Calculated properties

Q: What does r²SCAN give for Si diffusion along the Σ7 (21-30)[0001] symmetric tilt grain boundary in hcp Ru (remark: this method missed its lab check)?
A: The activation energy including any defect formation (along [0001]) is 1.92 eV and the activation energy including any defect formation (along [4-510]) is 3.92 eV.

Q: What does HSE06 on r2SCAN geometries give for an O atom (bonded to 3 Ga; 2.99 Å from the defect) at an O vacancy holding one H (charge +1; as H on metal; the missing O was bonded to 1 In and 3 Ga; nearest metals Ga at 1.9 Å, Ga at 2.1 Å, Ga at 2.5 Å, In at 2.5 Å and Ga at 3.2 Å) in non-crystalline In–Ga–Zn oxide with [In]:[Ga]:[Zn] = 1:4:1 (remark: such values missed their lab check; a learned potential made the glass)?
A: The quadrupole coupling C_Q of ¹⁷O is 5.25 MHz.

Q: What does LAK on r2SCAN geometries give for an O atom (bonded to 2 In and 2 Zn at 1.97 to 2.15 Å) in amorphous In-Ga-Zn oxide (In:Ga:Zn = 5:1:3) (defect-free, quenched sample 6) (remark: such values missed their lab check; a learned potential made the glass)?
A: The quadrupole coupling C_Q of ¹⁷O is 3.30 MHz.

Task: estimate the r2SCAN + T-matrix and Boltzmann transport result for a hydrogen-for-nitrogen substitution in β-Si₃N₄ (H_N on the 2c site (3-fold axis), q = -2, relaxed to H_i beside V_N, phonon–carrier scattering neglected, 1e20 cm^-3, directional average) (remark: this method missed its lab check on dopants that give free carriers; the defect's scattering is probably a little low; this method makes the pure crystal's conductivity far too high).
Answer: lattice thermal conductivity at 300 K (free paths limited by boundaries to 20 nm) 17.2 W/(m K), lattice thermal conductivity at 300 K (free paths limited by boundaries to 100 nm) 33.8 W/(m K) and lattice thermal conductivity at 300 K (free paths limited by boundaries to 1000 nm) 62.2 W/(m K)

Q: What does ωB97X-D3(BJ) give for the product complex of the gas-phase silylation Sc(Me-amd)Cp2 + Si2H6 → Sc(SiH3)Cp2 + SiH3N(C(CH3)(NCH3))(CH3) (singlet; Me-amd: N,N'-dimethylacetamidinate)?
A: The Si-N distance (bond that the reaction forms) is 1.78 Å and the Si-N Mayer bond order (bond that the reaction forms) is 0.96.

Q: What does PBEsol give for polar orthorhombic (Pca2_1) ZrO₂, Y on 3.12% of cation sites, Gd on 3.12% of cation sites, compensating O vacancies on 1.56% of O sites (mechanically free, single SQS configuration Zr₃₀YGdO₆₃, uniform polarization flip, spacer layers turn polar and polar layers turn into spacers) (remark: the same calculation in r2SCAN+rVV10 missed its lab check; real films switch at far lower fields)?
A: The intrinsic coercive field from the path's steepest slope (forward) is 7.5 MV/cm and the intrinsic coercive field from the path's steepest slope (backward) is 5.4 MV/cm.

Task: estimate the HSE06 result for B on Be's site next to F on O's site in wurtzite BeO (space group P63mc) (in its lowest form at each charge) (remark: not checked against measurements).
Answer: transition level above valence band (0/-1) 7.71 eV, pressure coefficient of the transition level's height above the valence band (0/-1) 34 meV/GPa and pressure coefficient of the transition level's depth below the conduction band (0/-1) 16 meV/GPa

Q: What does r2SCAN with HSE06 band edges give for vanadium (V, which isn't a vacancy) on Al's site in InAl3P4 (space group P-43m) (an ordered alloy, in the growth that favours it most, with chemical potentials relative to the elements of -1.09 eV for V and -0.74 eV for Al) (remark: not checked against measurements)?
A: The formation energy with Fermi level at valence band top (charge +2) is 1.08 eV, the formation energy with Fermi level at valence band top (charge +1) is 0.97 eV, the formation energy with Fermi level at valence band top (charge 0) is 1.46 eV, the formation energy with Fermi level at valence band top (charge -1) is 3.45 eV, the formation energy with Fermi level at valence band top (charge -2) is 6.40 eV and the formation energy with Fermi level in mid gap is 1.46 eV.

Task: estimate the DD-PBE0 on HSE06 geometries result for As on N's site next to interstitial H in wurtzite GaN (space group P63mc) (charge 0, spin 1/2, about Cs symmetry, nucleus: N with 4 Ga at 1.94 to 1.95 Å, 4.82 Å from the atom with the most spin, mean of 2 alike) (remark: this charge is never the stable one).
Answer: isotropic ¹⁴N hyperfine coupling a 3.68 MHz, axial ¹⁴N hyperfine coupling b (A∥ = a + 2b) 0.20 MHz, quadrupole coupling eQVzz/h of ¹⁴N -0.12 MHz and net spin on the atom (in its Voronoi cell) 0.005 electrons

Task: estimate the r2SCAN+rVV10 result for a parallel bilayer of GaSe-type AlSe on SnS2 with its upper layer shifted 5/6 of the cell's long diagonal from AbC CaaC stacking (sites lettered bottom to top, anions in capitals, strained to a common lattice, AbC AbbA at 1/3) (remark: not checked against measurements).
Answer: energy relative to AbC AbbA stacking 41.94 meV per unit cell, interlayer spacing between the facing atomic planes 3.590 Å and electrostatic potential step (vacuum above minus below) 37.5 mV

Q: What does HSE06 give for oxygen at an interstitial site neighboring substitutional platinum in Si-I (spin-polarized, total moment 1 μB at charge state +1 and 0 μB at charge state 0) (remark: such values missed their lab check)?
A: The emission width at 0 K (electron capture at charge +1) is 0.12 eV.

Task: estimate the RPBE on r2SCAN geometries result for Sb_i in amorphous Ir₄₅Ta₅₅ (seeded in the largest open-volume sites and relaxed, site-averaged) (remark: not checked against measurements; a learned potential made the glass).
Answer: solution energy (against bulk Sb) 0.95 eV and solution energy at the easiest hop's saddle (against bulk Sb) 2.47 eV

Task: estimate the r²SCAN result for an ordered alloy with Cu substituting for 1 of 8 Ti atoms in TiN (space group Fm-3m) (cell formula Ti₇CuN₈, SG R3m, charge 0, tensile axis [100], other σij = 0) (remark: the cell distorts with no load, and only one orientation of that was followed).
Answer: transverse strain (perpendicular to the load and to [011], at 9.4% tensile strain) -1.9 % and transverse strain (perpendicular to the load and to [011], at 10% tensile strain) -2.0 %

Task: estimate the HSE06 on r2SCAN+rVV10 geometries result for zinc blende GaN co-doped with 25% Mg and 8.33% Mo on the cation sites (fully relaxed Ga₃₂Mg₁₂Mo₄N₄₈ supercell, one special quasi-random structure) (remark: this method missed its lab check).
Answer: calculated band gap (counting any defect levels) 1.66 eV

Task: estimate the r2SCAN + transition-state theory with a kT/h prefactor result for the •As(Ga2As) dangling bond near the Al₂O₃/GaAs(001) interface with As termination (1.2 Å into the GaAs from interface 1, the upper As-terminated (001) face of GaAs against Al2O3, total charge -1, reaction: As-H + H in a bond of the channel → bare As + H2) (remark: one path at one site in one model; the bonds that change differ from those named; not checked against measurements).
Answer: log10 of the zero-point-corrected forward rate per second (at 125 °C) -3.8, log10 of the zero-point-corrected forward rate per second (at 400 °C) 3.3, log10 of the zero-point-corrected reverse rate per second (at 125 °C) -2.5 and log10 of the zero-point-corrected reverse rate per second (at 400 °C) 4.0

Q: What does HSE06 give for C_O-H complex near the a-HfO₂/a-InGaZnO₄ interface (a-InGaZnO₄ side of interface 1, d = 0.9 Å) (remark: one site in one model)?
A: The net spin moment (charge state +4) is 1 μB and the largest Hirshfeld spin of one atom, on In (charge state +4) is 0.45 μB.